Simulation summary

pristine (100)-oriented Si0.5Ge0.5 surface with p(2×2)-ordered asymmetric dimers, one impact of a neutral 50 eV Ar atom, 55° from the surface normal, b = 1.65 Å from Ge (at the top) and b = 1.99 Å from Ge (1.5 Å below top), T_slab = 0 K, depth below the uppermost host atom, negative above / r2SCAN molecular dynamics (remark: one trajectory, not a mean) / gain in potential energy (at 0.8 fs): 0.00 eV / gain in potential energy (at 5 fs): 0.09 eV / gain in potential energy (at 9.2 fs): 0.57 eV / gain in potential energy (at 13.4 fs): 2.06 eV / gain in potential energy (at 17.8 fs): 4.59 eV / gain in potential energy (at 22.2 fs): 5.90 eV
inward diffusion of P at the Si-terminated CoSi2(111) surface, 2.0 P atoms/nm², from its most stable site on the surface to that up to 2.58 Å deep / rev-vdW-DF2 + harmonic transition-state theory (remark: not checked against measurements; the thin clean slab is slightly more stable with its upper planes slid; the saddle leads to a state with a displaced host atom) / log10 of the rate constant in s⁻¹ (200 °C): -21.7 / log10 of the rate constant in s⁻¹ (300 °C): -15.8 / log10 of the rate constant in s⁻¹ (400 °C): -11.6
α-Ge, C-vacancy complex (C_Ge–v_Ge), charge -2, S = 1, close to Cs site symmetry, experimental lattice parameters / HSE / net spin on all the C atoms: 0.62 electrons / net spin on all the Ge atoms: 1.38 electrons
Rh_i in amorphous Ta4N5, starting positions at the largest voids, after relaxation, mean over sites / r²SCAN (remark: this method missed its lab check; a learned potential made the glass; an estimate, as the glass settled further at some sites; the glass settled further at some sites; single hops understate the barrier to diffusion) / solution energy at the easiest hop's saddle (against bulk Rh): 1.60 eV
solid Mo(C5H8N2)(CO)5 (C5H8N2 has SMILES Cn1[c-][n+](C)cc1), molecular crystal, space group Cc, 4 formula units per primitive cell, hypothetical packing copied from the Cr analogue / r2SCAN+rVV10//rev-vdW-DF2 (remark: the same calculation in rev-vdW-DF2 missed its lab check on differences between like compounds; melting and decomposition are ignored) / log10 of the vapor pressure in Pa (25 °C): -2.4 / log10 of the vapor pressure in Pa (75 °C): 0.5 / log10 of the vapor pressure in Pa (125 °C): 2.6 / sublimation temperature at a vapor pressure of 1 Torr: 385 K
In-Zn-O in the amorphous phase (In:Zn at. ratio 1:2), O atom (of a hydroxyl; neighbours In at 2.22 Å (which has 6 O), In at 2.26 Å (6 O), Zn at 2.29 Å (5 O); H at 0.973 Å; 0.97 Å from the defect) at interstitial H (charge +1; as a hydroxyl; nearest metals Zn at 2.3 Å, Zn at 2.5 Å, In at 2.7 Å, In at 2.7 Å and In at 2.7 Å) / LAK with a full core hole on r2SCAN geometries (remark: such values missed their lab check; a learned potential made the glass) / shift of the onset of the O K-edge absorption (relative to the same atom without the defect): 1.78 eV / shift of the centroid of the O K-edge absorption (relative to the same atom without the defect): 0.88 eV
bixbyite Sc2O3, Bi-for-Sc substitution, site 8a, first coordination shell 6 × O, average site–O distance 2.12 Å / r2SCAN with HSE06 band edges (remark: such peaks were too low in GaN) / emission peak if radiative (electron capture at charge +2): 2.48 eV
short-circuited VN(001)/wurtzite Al0.67Sc0.33N(0001)/VN(001) capacitor, VN in the rock-salt structure constrained to the film's in-plane cell, ordered alloy 8 cationic layers thick with minority cations along zigzag chains, one domain, sharp interfaces, polarization directed away from the electrode next to the first layer / r2SCAN+rVV10 (remark: not checked against measurements) / density of states at the Fermi level in cation plane 1: 0.020 per eV per cation / density of states at the Fermi level in cation plane 2: 0.0014 per eV per cation / density of states at the Fermi level in cation plane 3: 0.00017 per eV per cation / density of states at the Fermi level in cation plane 4: 3.9e-05 per eV per cation / density of states at the Fermi level in cation plane 5: 0.00012 per eV per cation / density of states at the Fermi level in cation plane 6: 0.00042 per eV per cation
HfZrO4 [Pc], Au-for-Hf substitution, M_tot = 1 μ_B at q = 0, M_tot = 0 μ_B at q = -1 / HISS (remark: such values missed their lab check) / vertical emission energy if radiative (electron capture at charge 0): 3.30 eV / vertical photoionization energy (electron release from charge -1): 5.80 eV
intermediate of the gas-phase oxidative addition Pt(acac)2 + CH4 → PtH(acac)2(CH3), singlet, with both the old and the new bonds; acac: acetylacetonate / ωB97X-D3(BJ) / C-H distance (bond that the reaction breaks): 1.16 Å / C-H Mayer bond order (bond that the reaction breaks): 0.76 / Pt-C distance (bond that the reaction forms): 2.34 Å / Pt-C Mayer bond order (bond that the reaction forms): 0.32 / Pt-H distance (bond that the reaction forms): 1.80 Å / Pt-H Mayer bond order (bond that the reaction forms): 0.27
SiH4* dissociation into SiH3* and H* on Si-terminated TaSi2(10-12) with 17.7 preadsorbed Ta atoms per nm², supercell area of 1.53 nm² / rev-vdW-DF2 (remark: this method missed its lab check on clean surfaces' barriers; the layer has a lower arrangement that the search missed; the clean surface's value is doubtful) / energy of the transition state less that on the clean surface, both relative to the gas: -1.92 eV
amorphous HfO2 film on a monolayer of MoS2, S atom (bonded to 3 Mo at 2.35 to 2.36 Å; 3.2 Å from the defect's centre; 1.5 Å into the monolayer MoS2 from the other interface) at an S vacancy (charge 0; 1.5 Å into the monolayer MoS2 from the interface) in a stack / PBEsol ΔSCF on HSE06+D3(BJ) geometries (remark: atoms' shifts narrowly missed their lab check; one small model of the interface) / core-level S 2p binding-energy shift (relative to the same atom without the defect): -0.08 eV / initial-state part of the S 2p shift (relative to the same atom without the defect): -0.13 eV / final-state (screening) part of the S 2p shift (relative to the same atom without the defect): 0.05 eV
interstitial H near the nitrided SiO2/4H-SiC(11-20) interface, on the a-SiO2 side, 1.4 Å from interface 1, bonds: 1 N at charge +1, 1 Si at charge -1 / r²SCAN (remark: one site in one model; one charge is only metastable; the H stays a proton, with its electrons on the stack's own atoms; its depth differs with its charge; the same calculation in HSE06 missed its lab check) / transition level above valence band of 4H-SiC (+1/0): 2.96 eV
S-decorated O vacancy near the interface of amorphous SiO2 on amorphous InGaZnO4, 1.6 Å into the a-SiO2 from interface 1 / HSE (remark: one site in one model; shallow levels aren't counted) / stable charge with the Fermi level at the VBM of amorphous InGaZnO4: 2 e / stable charge with the Fermi level at the CBM of amorphous InGaZnO4: 0.00 e
shorted FeCAP made of (001)-oriented Pca21 ZrO2 and Mo(110) electrodes, 8 cation planes thick, bcc Mo strained to fit the film, abrupt single-domain model, polarization counted from cubic fluorite, with 1/2 N added for each outermost cation at its top interface, polarized away from the top interface, planes counted from the interface that the polarization points away from / r2SCAN+rVV10 (remark: not checked against measurements) / out-of-plane polar cation-anion offset in cation plane 2: 0.26 Å / out-of-plane polar cation-anion offset in cation plane 3: 0.28 Å / out-of-plane polar cation-anion offset in cation plane 4: 0.28 Å / out-of-plane polar cation-anion offset in cation plane 5: 0.28 Å / out-of-plane polar cation-anion offset in cation plane 6: 0.29 Å / out-of-plane polar cation-anion offset in cation plane 7: 0.28 Å
reaction of F⁻(aq) with the low-k SiOCH model cluster Si(OH)3-CH3 that breaks the Si–C bond, microsolvated by 6 extra waters, 1 mol/L etchant, associative route / PBE0-D3(BJ)/SMD//B3LYP-D4 (remark: this method missed its lab check) / Gibbs energy barrier at 25 °C (largest rise from the reactants or any minimum reached first): 149.6 kJ/mol / log10 of the Eyring rate per bond in s⁻¹ (25 °C, 1 mol/L of etchant): -13.4